## orthorhombic Pt2AgSi (platinum silver silicide) [Pnma, no. 62], treated as non-magnetic
DFT-r2SCAN results
volume: 15.7 Å³ per atom